Computed values

compound	symmetry	case	theory	remark	result	measured
Pt2SSe3	P3m1	Fe substituting for Pt (next to 3 S and 3 Se), 1 in 8	rev-vdW-DF2	-	D(E) averaged from about 0.4 eV below to about 0.4 eV above EF 0.298 states/eV per atom; DOS spin polarization near EF -25.60 %; cell spin magnetic moment 1.023 μ_B; largest local spin magnetic moment μ_spin 0.988 μ_B	-
tetragonal MgTi₄Rh₅(110) surface	#123	6.6 Å film	r2SCAN+SOC	-	theoretical energy gap 0.00 eV	-
BeZnTe2	I-42d	(110) surface, 10.3 Å film	vdW-DF-cx	-	EA 3.50 eV	-
Ti2Si	I4/mcm	(100) surface, 6.1 Å film	DFT-r2SCAN	-	E_surf 2.85 J m⁻²	-
tetragonal Sc₄Ru₃Fe(100) surface	#139	6.7 Å film	PBEsol+DMFT	-	maximum long-time d-shell magnetic moment in the paramagnetic phase 2.582 μ_B; largest instantaneous d-electron local moment 2.733 μ_B	-
Sr6Te3S2Se	C2	-	MACE-MPA-0 (machine-learned potential)	-	compression modulus 36 GPa	-
triclinic LaAu₉Zn₃	#2	point defect Zn_Au⁰ (12-fold site), 26-atom cell	SG4	-	D(E) averaged from about 0.4 eV below to about 0.4 eV above EF 0.353 states/eV per atom	-
monoclinic LaPd₄Zn₈	#12	point defect Ga_Zn (14-fold site), 1 in 16	TM	-	D(E) averaged from about 0.4 eV below to about 0.4 eV above EF 0.450 states/eV per atom	-
rhombohedral Pb₇S₆Se	#148	point defect Se_S⁰, 28-atom cell, from the pure elements	DFT-PBEsol	-	E_form 0.10 eV	-
La2Pt3Zn4In	P-4m2	neutral Pt-on-Zn antisite (site 2 of 3), 30-atom cell	DFT-HSE06	-	D(E) averaged from about 0.4 eV below to about 0.4 eV above EF 0.433 states/eV per atom	-
monoclinic YGaI₄	#12	-	r2SCAN+rVV10	-	arithmetic mean of the Voigt and Reuss shear moduli 7.85 GPa; isotropic Young's modulus in the Voigt–Reuss–Hill (VRH) scheme 19.64 GPa; Poisson's ratio from the Hill-averaged bulk and shear moduli 0.252	-
trigonal Hf₂TaNb₃N₆	#156	point defect Ti_Hf (site 1 of 2), 1 in 8	r2SCAN+rVV10	-	D(E) averaged from about 0.4 eV below to about 0.4 eV above EF 0.253 states/eV per atom	-
monoclinic Mg₂PbSnTe₄	#10	-	DFT-HSE06	-	theoretical energy gap 0.16 eV	-
ZrPt7Si2	I4/mmm	(100) surface, 4.0 Å film	optPBE-vdW	-	theoretical energy gap 0.00 eV	-
triclinic MgP₂H₁₀O₁₀	#2	-	mBEEF	-	theoretical largest energy gap near the Fermi level 6.329 eV; theoretical HOMO-LUMO energy gap ΔEHL 6.329 eV	-
tetragonal Cs₂WOCl₅	#107	-	DFT-r2SCAN	doubtful: the average over energy may be far from the value at the Fermi level itself, and can even change the other way	D(E) averaged from about 0.4 eV below to about 0.4 eV above EF 0.293 states/eV per atom	-
trigonal Sr₃PtGa₃Ge₂	#157	point defect V_Ge⁰, 27-atom cell	DFT-r2SCAN	-	average outward relaxation of the first-neighbor shell around the defect 0.000 Å; maximum host-atom displacement Δr_max 0.230 Å	-
monoclinic TaAs₂ (tantalum diarsenide)	#12	(010) surface plane, 10.1 Å film	HISS	-	theoretical energy gap 0.00 eV	-
orthorhombic NbPt₂	#71	-	optPBE-vdW	-	D(E) averaged from about 0.4 eV below to about 0.4 eV above EF 0.593 states/eV per atom	-
cubic CoAl₁₂	#204	-	EAM (force field)	-	average volume per atom 16.5 A^3/atom	-
tetragonal Ta₂Nb₂CrN₅(110) surface	#107	4.3 Å film	DFT-r2SCAN	not the ground state	net spin moment 0.23 Bohr magnetons per atom	-
Ru2CoCuAl4	P4mm	-	DFT-HSE06	-	theoretical energy gap 0.00 eV	-
orthorhombic SiC (silicon carbide)	#38	(010) surface plane, 9.4 Å film	non-SCC DFTB (tight binding)	-	E_surf 2.07 J m⁻²	SiC (phase not stated): mean surface energy 2.8 J/m² (ceramic)
orthorhombic AuAsTe(110) surface	#62	8.5 Å film	mBEEF	-	D(E) averaged from about 0.2 eV below to about 0.2 eV above EF 0.417 states/eV per atom	-